r2SCAN+rVV10 gives Fr2Hg3Cl8 (Cm) an EFG tensor eigenvalue Vzz for Fr of 13.5 ×10²¹ V/m² and a ηQ(Fr) of 0.56.
r²SCAN predicts that LaRu2CP (Cmcm) has a stiffness coefficient c11 of 250 GPa, a stiffness coefficient c12 of 125 GPa, a stiffness coefficient c13 of 129 GPa, a stiffness coefficient c22 of 373 GPa, a stiffness coefficient c23 of 111 GPa and a stiffness coefficient c33 of 300 GPa.
r2SCAN+U gives tetragonal KCoO2 (I-42d) a formation enthalpy of -1.42 eV atom⁻¹.
r²SCAN predicts that tetragonal La6Sn3N2 (I4/mmm) has a La–N nearest-neighbor distance of 2.34 Å and a La–Sn nearest-neighbor distance of 3.36 Å.
r²SCAN predicts that rhombohedral HfPd4Al3 (R-3m) has a wavelength of the dip in reflectivity of 690 nm and a dip reflectivity R_dip of 52 %.
r2SCAN+rVV10 gives monoclinic Na4EuGe2Te6 (C2) an EFG tensor eigenvalue Vzz for Eu of -2.18 ×10²¹ V/m², a ηQ(Eu) of 0.01, a magnitude of e²qQ/h at the Eu site of 47.7 MHz, a maximum europium nuclear quadrupole resonance (NQR) frequency of 14.3 MHz, an EFG tensor eigenvalue Vzz for Ge of -4.47 ×10²¹ V/m² and a ηQ(Ge) of 0.05.
HSE06 gives monoclinic Na3PdCr2Se6 (C2/m) a calculated bandgap of 0.71 eV.
r²SCAN gives tetragonal VW4Cr5 (P4/mmm) an unscreened Drude plasma frequency ħω_p of 4.87 eV, an unscreened plasma energy (minimum over polarisation directions) of 4.41 eV, a lowest volume plasmon energy Ep of 17.37 eV, a solar absorptivity of the opaque material of 39 %, a T_vis of a 10 nm film of 13 % and a hyperbolic bandwidth of 0.00 eV.
r²SCAN predicts that triclinic FeCo2 (P-1) has a total magnetic moment per atom of 2.21 μB/atom.
r²SCAN gives PdZn (C2/m) an ε2 at 0.5 eV excluding the intraband (Drude) term of 27, an ε2 at 0.75 eV excluding the intraband (Drude) term of 20, an ε2 at 1 eV excluding the intraband (Drude) term of 20, an ε2 at 1.25 eV excluding the intraband (Drude) term of 21, an ε2 at 1.5 eV excluding the intraband (Drude) term of 15 and an ε2 at 2 eV excluding the intraband (Drude) term of 12.
r²SCAN predicts that orthorhombic BaPt5Ga2 (Immm) has a stiffness coefficient c11 of 183 GPa, a stiffness coefficient c12 of 110 GPa, a stiffness coefficient c13 of 96.7 GPa, a stiffness coefficient c22 of 273 GPa, a stiffness coefficient c23 of 103 GPa and a stiffness coefficient c33 of 194 GPa.
r2SCAN+rVV10 predicts that HgCdSe2 (R3m) has an ε2 at 0.5 eV excluding the intraband (Drude) term of 2.7, an ε2 at 0.75 eV excluding the intraband (Drude) term of 2.7, an ε2 at 1 eV excluding the intraband (Drude) term of 2.7, an ε2 at 1.25 eV excluding the intraband (Drude) term of 2.8, an ε2 at 1.5 eV excluding the intraband (Drude) term of 2.9 and an ε2 at 2 eV excluding the intraband (Drude) term of 3.5.